DFT results

At the RPBE//rev-vdW-DF2 level, the (110) surface plane of ZrSi2 (zirconium disilicide) [Cmcm] (outer planes as cut: Si/Si/Si/Si at depths of 0.0/0.7/1.1/1.8 Å, axes: 3.7 × 14.8 × 3.7 Å) (remark: not checked against measurements) shows a surface energy (at mid-range chemical potentials) of 1.55 J/m². According to HSE06, Be replacing Si in quartz (silicon(IV) oxide) [P3_221] (net magnetization 1 μB (q = -1), 0 μB (q = -2)) (remark: such values missed their lab check) has a relaxation energy (charge -1, from the geometry of charge -2) of 0.94 eV, a Huang Rhys factor (charge -1, from the geometry of charge -2) of 24, an effective phonon energy (charge -1, along the -1/-2 configuration coordinate) of 28 meV, a relaxation energy (charge -2, from the geometry of charge -1) of 1.62 eV, a Huang Rhys factor (charge -2, from the geometry of charge -1) of 44 and an effective phonon energy (charge -2, along the -1/-2 configuration coordinate) of 31 meV. At the r²SCAN level, polar orthorhombic (Pca21) ZrO2 with Al on 6.25% of the cation sites and compensating vacancies on 1.56% of the O sites ((111) growth plane, +2% biaxial strain, disorder represented by a single quasi-random Zr30Al2O63 supercell) (remark: not checked against measurements; the polar phase is strongly distorted) shows a lattice constant a of 5.315 Å, a lattice constant b of 5.097 Å and a lattice constant c of 5.094 Å. At the r2SCAN on HSE06 geometries level, Y replacing Si in 4H-carborundum [P6_3mc] (4H polytype, charge 0, spin 1/2, on the quasi-cubic site of Si, about Cs symmetry, nucleus: Si with 4 C at 1.86 to 1.91 Å, 1.88 Å from the atom with the most spin, mean of 3 alike) shows a net spin on the atom (in its Voronoi cell) of -0.001 electrons. According to DD-r2SCAN + one-dimensional multiphonon theory with HSE06 coupling, N replacing O in β-gallium sesquioxide [C2/m] (O site type: 3 × Ga at mean 1.91 Å, spin polarization 1 μB at q = +2 and 0 μB at q = +1, metastable minimum used for q = +1) (remark: the host also self-traps holes; the repulsion is overstated; such values missed their lab check badly, and real capture can be far faster) has a direct multiphonon capture cross-section at 300 K (hole capture at charge +1) of 1.2e-21 cm². At the PBEsol at r2SCAN's lattice level, C replacing O in zincite (zinc monoxide) (Cs geometry, charge q = -1) shows a mean distance from C to 4 Zn neighbours (for the defect's C) of 1.941 Å. According to ωB97M-V//PBE0-D3(BJ), the gas-phase reaction Ge(NMe2)4 + HF → GeF(NMe2)3 + HNMe2 (remark: not checked against measurements; the reactants first form a complex; the barrier from the reactants' complex may be much higher) has an activation enthalpy at 298 K (one step, from separated reactants) of -3.7 kJ/mol, a Gibbs energy of activation at 298 K and 1 bar (one step, from separated reactants) of 39 kJ/mol, a Gibbs energy of activation at 500 K and 1 bar (one step, from separated reactants) of 68 kJ/mol and a Gibbs energy of activation at 700 K and 1 bar (one step, from separated reactants) of 98 kJ/mol. According to transition-state theory on ωB97M-V//r2SCAN+rVV10 (no better than guessing on published processes), the initial uptake of SiH2Cl2 with no inhibitor on Si0.5Ge0.5(100)-(2×1), with one Cl on each dimer atom versus amorphous Al2O3 with 7.2 OH per nm² (precursor pressure at the surface 10 Pa) (remark: r2SCAN+rVV10 missed its lab check on sticking probabilities; first steps on ideal surfaces, not a film's selectivity; one patch of a glass that a learned potential made; the limits are for a further step that takes 1 s or no time; the slab has a lower form; this approach missed its lab check on selectivity; uptake on Al2O3 may be too high; uptake on Cl-terminated SiGe may be too low) has a lower limit of log10 of the uptake rate on Cl-terminated SiGe over that on Al2O3 (400 °C) of -26.0, a lower limit of log10 of the uptake rate on Cl-terminated SiGe over that on Al2O3 (500 °C) of -24.8, a lower limit of log10 of the uptake rate on Cl-terminated SiGe over that on Al2O3 (600 °C) of -23.7, a upper limit of log10 of the uptake rate on Cl-terminated SiGe over that on Al2O3 (400 °C) of -13.1, a upper limit of log10 of the uptake rate on Cl-terminated SiGe over that on Al2O3 (500 °C) of -11.8 and a upper limit of log10 of the uptake rate on Cl-terminated SiGe over that on Al2O3 (600 °C) of -10.7. At the LDA level, a SrTiO3–CaTiO3 perovskite superlattice with (110) orientation (alternating layers 1 and 1 cation planes thick, mechanically free) (remark: not checked against measurements) shows an energy relative to 0.5 perovskite SrTiO3 + 0.5 perovskite CaTiO3 of 45.7 meV per formula unit. At the ωB97M-V//PBE0-D3(BJ) level, the gas-phase reaction Ta(NEt)H3 → Ta(NEt)H2 + H (remark: not checked against measurements) shows a bond dissociation enthalpy at 298 K of 335.9 kJ/mol, a Gibbs energy of reaction at 298 K and 1 bar of 301 kJ/mol, a Gibbs energy of reaction at 500 K and 1 bar of 276 kJ/mol and a Gibbs energy of reaction at 700 K and 1 bar of 252 kJ/mol. According to r²SCAN, an In atom (bonded to 6 O; 3.22 Å from the defect) at an O vacancy holding two H (charge 0; as two H on metals; the missing O was bonded to 1 In and 2 Ga; nearest metals Ga at 1.8 Å, In at 2.1 Å, Ga at 2.5 Å, Zn at 3.3 Å and Ga at 3.4 Å) in amorphous In-Ga-Zn oxide (In:Ga:Zn = 2:3:1) (remark: such values missed their lab check, which had only other elements; a learned potential made the glass) has a quadrupole coupling C_Q of ¹¹⁵In of -217 MHz and a field-gradient asymmetry η of 0.13. According to LAK on r2SCAN geometries, an O atom (bonded to 2 In and 2 Zn at 1.98 to 2.13 Å) in amorphous In-Ga-Zn-O (In:Ga:Zn = 4:2:3) (pristine, quenched model 4) (remark: such values missed their lab check; a learned potential made the glass) has a quadrupole coupling C_Q of ¹⁷O of 2.92 MHz.